HgGeS [P3m1], +2.4% biaxial strain in the (0001) plane | BEEF-vdW | calculated electronic band gap 1.5 eV
Cs$_2$Al$_2$As$_2$S [C2/m], at 2 GPa | r²SCAN (remark: without LO-TO splitting) | highest phonon wavenumber at q = 0 (without LO–TO splitting) 434 1/cm
Pd$_5$AgTe [P4/mmm] | GGA-PBEsol (remark: without LO-TO splitting) | highest phonon wavenumber at q = 0 (without LO–TO splitting) 211 1/cm
Sc$_3$HfTa$_2$P$_6$ [C2/m] | N12 | calculated electronic band gap 0.0 eV